Simulation summary

Calculations on TmAgTe2 (P-3m1) with r2SCAN+rVV10 shifted to the HSE06 gap yield an index of refraction at 589 nm for light polarized perpendicular to the c-axis of 4.48 and a real part of the refractive index for E ∥ c at 589 nm of 3.98. With r2SCAN+U shifted to the HSE06 gap, we obtain for rhombohedral MnReF6 (R-3) an index of refraction at 589 nm for light polarized perpendicular to the c-axis of 1.59 and a real part of the refractive index for E ∥ c at 589 nm of 1.61. Calculations on monoclinic CsO3 (P2_1/c) with r2SCAN shifted to the HSE06 gap yield a n (λ = 589 nm, E at 9° to a) of 1.51, a refractive index at 589 nm for light polarized along b of 1.60 and an index of refraction at 589 nm almost perpendicular to the ab-plane of 1.81. In the lab, VO2 (rutile, P42/mnm) shows a refractive index of 1.627 (film, at 1500 nm, 338 K, metallic phase, CVD at 525 °C, 0.2 L/min O2, transmittance and reflectance fit). In the lab, VO2 (tetragonal rutile-like, P42/mnm) shows a refractive index of 2 (film, at 633 nm, metallic phase, above 340 K transition). With r2SCAN+U shifted to the HSE06 gap, we obtain for tetragonal rutile VO2 an index of refraction at 589 nm for light polarized perpendicular to the c-axis of 3.44 and a real part of the refractive index for E ∥ c at 589 nm of 2.99. With r2SCAN shifted to the HSE06 gap, we obtain for rhombohedral RbH3Cl4 (R-3c) an index of refraction at 589 nm for light polarized perpendicular to the c-axis of 1.63 and a real part of the refractive index for E ∥ c at 589 nm of 1.51. Calculations on monoclinic KLiCeSe3 (P2_1/m) with r2SCAN+rVV10 shifted to the HSE06 gap yield a n (λ = 589 nm, E at 29° to a) of 2.46, a 589 nm refractive index for polarization 44° off the c-axis of 3.19 and a refractive index at 589 nm for light polarized along b of 3.26. With r2SCAN shifted to the HSE06 gap, we obtain for orthorhombic Li2CuBrCl2 (Cmc2_1) a refractive index n_a at 589 nm of 1.74, a refractive index at 589 nm for light polarized along b of 1.75 and a real part of the refractive index for E ∥ c at 589 nm of 1.76. With r2SCAN shifted to the HSE06 gap with spin–orbit coupling, we obtain for NaBi(SeO4)2 (C2/m) a n (λ = 589 nm, E at 12° to a) of 1.87, a refractive index at 589 nm for light polarized along b of 1.87 and a 589 nm refractive index for polarization 12° off the c-axis of 1.92. With r2SCAN shifted to the HSE06 gap, we obtain for tetragonal CrGa3 (P4_2/mnm) an index of refraction at 589 nm for light polarized perpendicular to the c-axis of 4.54 and a real part of the refractive index for E ∥ c at 589 nm of 3.64. With r2SCAN shifted to the HSE06 gap, we obtain for Sn(PO4)F (Pnma) a refractive index n_a at 589 nm of 1.60, a refractive index at 589 nm for light polarized along b of 1.66 and a real part of the refractive index for E ∥ c at 589 nm of 1.64. With r2SCAN+rVV10 shifted to the HSE06 gap, we obtain for triclinic KLaVS4 (P-1) a n (λ = 589 nm, E at 37° to a) of 2.01, a 589 nm refractive index for polarization 46° off the c-axis of 2.41 and an index of refraction at 589 nm along a principal axis tilted 49° from b of 2.88. Calculations on tetragonal Fr4ZrSe4 (I-42m) with r2SCAN+rVV10 shifted to the HSE06 gap yield an index of refraction at 589 nm for light polarized perpendicular to the c-axis of 2.16 and a real part of the refractive index for E ∥ c at 589 nm of 2.17. With r2SCAN+rVV10 shifted to the HSE06 gap, we obtain for orthorhombic TeS2 (Pbcn) a refractive index n_a at 589 nm of 3.46, a refractive index at 589 nm for light polarized along b of 2.82 and a real part of the refractive index for E ∥ c at 589 nm of 4.34. With r2SCAN shifted to the HSE06 gap, we obtain for orthorhombic RbMgPO4 (Pna2_1) a refractive index n_a at 589 nm of 1.53, a refractive index at 589 nm for light polarized along b of 1.52 and a real part of the refractive index for E ∥ c at 589 nm of 1.52. With r2SCAN+rVV10 shifted to the HSE06 gap, we obtain for C5H9N2O8Yb (C2221) a refractive index n_a at 589 nm of 1.55, a refractive index at 589 nm for light polarized along b of 1.57 and a real part of the refractive index for E ∥ c at 589 nm of 1.52. With r2SCAN shifted to the HSE06 gap, we obtain for monoclinic NaCuF5 (C2/c) an index of refraction for 589 nm light polarized perpendicular to the bc-plane of 1.96, a refractive index at 589 nm for light polarized along b of 2.02 and a real part of the refractive index for E ∥ c at 589 nm of 3.85. With r2SCAN shifted to the HSE06 gap with spin–orbit coupling, we obtain for Sr2BiSbO6 (C2/m) a refractive index at 589 nm for light polarized along b of 2.20, a n (λ = 589 nm, E at 8° to a) of 2.22 and an index of refraction at 589 nm almost perpendicular to the ab-plane of 2.26. Calculations on monoclinic Na2Ni2TeO6 (C2/m) with r2SCAN+U shifted to the HSE06 gap yield a refractive index along c* at a wavelength of 589 nm of 1.77, a refractive index at 589 nm for light polarized along b of 1.90 and a refractive index n_a at 589 nm of 1.90. With r2SCAN+rVV10 shifted to the HSE06 gap, we obtain for C16H14N2O3 (P-1) an index of refraction at 589 nm along a principal axis tilted 13° from b of 1.66, a n (λ = 589 nm, E at 27° to a) of 1.90 and a 589 nm refractive index for polarization 36° off the c-axis of 1.96. With r2SCAN+rVV10 shifted to the HSE06 gap, we obtain for hexagonal K3BaI4 (P6_3/mmc) an index of refraction at 589 nm for light polarized perpendicular to the c-axis of 1.20 and a real part of the refractive index for E ∥ c at 589 nm of 1.67. Calculations on trigonal LaRhSbO6 (P312) with r2SCAN shifted to the HSE06 gap yield an index of refraction at 589 nm for light polarized perpendicular to the c-axis of 2.75 and a real part of the refractive index for E ∥ c at 589 nm of 2.35. With r2SCAN+rVV10 shifted to the HSE06 gap, we obtain for monoclinic Tl2UCl5F (Cm) a refractive index (589 nm, nearly ⊥ bc plane) of 1.87, a refractive index at 589 nm for light polarized along b of 1.87 and a 589 nm refractive index for polarization 9° off the c-axis of 1.88. Calculations on ZrV(PO4)3 (R3c) with r2SCAN shifted to the HSE06 gap yield an index of refraction at 589 nm for light polarized perpendicular to the c-axis of 2.20 and a real part of the refractive index for E ∥ c at 589 nm of 2.10. Calculations on monoclinic Rb2TiI4Cl2 (C2/m) with r2SCAN+rVV10 shifted to the HSE06 gap yield a n (λ = 589 nm, E at 46° to a) of 2.42, a 589 nm refractive index for polarization 38° off the c-axis of 2.86 and a refractive index at 589 nm for light polarized along b of 4.37.